DFT results

## bare zinc-blende ZnS(110), C atom (bonded to H and 2 C; one of 5 alike) of intact adsorbed aniline, coverage 0.82 per nm²
HSE06 ΔSCF on r2SCAN+rVV10 geometries results
remark: not checked against measurements
C 1s binding energy shift referenced to the C bonded to H and 2 C in gas-phase C6H5NH2, average of 5 such atoms: 0.23 eV

## 4H-silicon carbide in #186, vanadium dopant on a Si site complexed with F in an interstitial position, 4H polytype, charge -2, spin 1, on the hexagonal site of Si, about Cs symmetry, nucleus: Si with 4 C at 1.81 to 1.91 Å, 3.1 Å from the atom with the most spin, mean of 2 alike
DD-PBE0 on HSE06 geometries results
spin-up minus spin-down electron count in the atom's Voronoi cell: 0.006 electrons

## diamond (carbon), Be at a substitutional site complexed with a single vacancy (Be_C–V_C), net spin 1 μB at charge -1 and 2 μB at charge -2
HSE06 hybrid DFT results
remark: such energies were too low in their lab check
vertical transition energy for radiative electron capture, initial charge state -1: 2.49 eV
vertical electron photoionization energy of the defect in charge state -2: 2.70 eV
vertical transition energy for radiative hole capture, initial charge state -2: 2.59 eV
vertical photoionisation energy for hole release from charge state -1: 2.81 eV

## amorphous-phase CaMgSi2O6, reaction Ca-O + H2 → Ca-H + H-O of one molecule with one Ca-O bond, at one 2.36 Å bond picked as typical, with the attacked Ca bonded to 6 O, and the leaving O to 1 Si, 1 Mg and 1 Ca at angles of 104° and 129° to the bond
rev-vdW-DF2 on r2SCAN+rVV10 geometries results
remark: the same calculation in r2SCAN+rVV10 missed its lab check on reaction energies; a learned potential made the glass; other bonds change too; the search is unsure in glasses with a metal; the attacked bond doesn't fully break
reaction energy ΔE referenced to the isolated molecule and the bare glass, negative if favorable: 2.29 eV

## rutile magnesium fluoride in #136, C dopant on a Mg site (C_Mg)
r2SCAN with HSE06 band edges results
maximum stable charge state, q_max: 2 e
lowest stable charge state: -2 e

## entrance-channel complex of the gas-phase BCl3 + CH3CH2OH → BCl2OCH2CH3 + HCl protolysis, singlet
ωB97X-D3(BJ) results
r(B–Cl) of the scissile bond: 1.82 Å
B–Cl Mayer BO (bond cleaved in the reaction): 1.18
r(H–O) of the scissile bond: 0.97 Å
H–O Mayer BO (bond cleaved in the reaction): 0.91
distance between the B and O atoms that become bonded in the reaction: 1.61 Å
Mayer bond order of the B–O bond formed in the reaction: 0.70

## AlN(000-1) under H coverage, reaction GaCl3(g) + H* → GaCl2* + HCl(g) (exchange with a surface group; the molecule's Cl atom bonds to the surface group's H atom, and the rest of the molecule stays on the surface) at a surface N atom, H on three top atoms in four, 1.00 nm² cell
HSE06-D3(BJ)//r2SCAN+rVV10 results
remark: its k-points omit Γ, so the gap may be too wide
computed E_LUMO − E_HOMO of the thin slab before the step (surface states counted): 4.05 eV
highest occupied orbital energy E_HOMO of the unreacted slab (vacuum level at zero): -4.80 eV
energy of the slab's lowest unoccupied state relative to the vacuum level before reaction: -0.75 eV
computed HOMO–LUMO gap of the thin slab after reaction (including surface states, any gaseous by-product removed): 4.59 eV
highest occupied level of the slab relative to the vacuum level after the reaction and removal of any gaseous product: -6.28 eV
E_LUMO of the reacted slab vs. vacuum (any gas-phase product removed): -1.69 eV

## nickel monosilicide in #62, one extra In atom, having taken the site of one Ni, which it pushed off
r2SCAN meta-GGA results
partial charge on indium from Bader analysis: 0.53 e
atomic magnetic moment of indium: 0 μ_B
relaxation volume: 27.4 Å^3
closest In-Ni contact: 2.48 Å
closest In-Si contact: 2.53 Å

## Cl replacing Si at the coincidence-lattice interface between Si-terminated NiSi2(111) and Ta-terminated TaN(0001) in the WC structure, substituting for Si 0.5 Å from the interface plane, one solute atom per 0.88 nm², matched at 7:12 surface cells, rotated by 10.9°, TaN strained by -1% and -1%
r2SCAN meta-GGA results
remark: not checked against measurements; an idealized interface, with no sites tried inside the TaN
E_seg relative to a substitutional site in bulk NiSi2 (negative if bound): -1.08 eV

## Si(100)-(2×1) with coadsorbed OH and H (one pair per dimer, all OH along one edge of the dimer row), band of the symmetric Si-C stretch of CH3 bonded to Si (mixed with the symmetric Si-O stretch of O bonded to two Si; one mode per cell) at the reacting site after the step O-H* + SiMe3(NMe2) → O-SiMe3* + HNMe2, 1.2 nm² cell
r2SCAN+rVV10 results
remark: the product may have lower forms
average length of the bonds undergoing the stretching vibration: 1.860 Å
Cartesian IFC between the bonded atoms in the bond direction: 15.3 eV/Å²
relative contribution of the named vibration to the band: 61 %

## bare amorphous HfO2, C atom (in C5H7O2; bonded to H and 2 C) of reacted acetylacetone (enol) (split into C5H7O2 (on Hf) and H (on O)), coverage 0.84 per nm²
r2SCAN on r2SCAN+rVV10 geometries results
remark: one small patch, and a learned potential made the glass; other products may be lower
initial-state Bader charge of C (no core hole): 0.09 e
final-state partial charge on C from Bader analysis, including the charge of the core hole: -1.22 e
gain in QTAIM electron population of the adsorbate due to the core hole (exaggerates the charge transfer): 0.16

## formation of neutral [Sn(H3SiO4)(OH)(H2O)2] plus H2O and H⁺ from the [Sn(H3SiO4)(H2O)4]⁺ cation in water, ligand, in any protonation state: silicate
r2SCAN-D4/SMD//B3LYP-D4 with no outer waters and a literature proton hydration energy results
remark: the same calculation in ωB97M-V/SMD missed its lab check; the method's mean absolute error on like measurements is 4.0 log units
pKa value at 25 °C: 0.5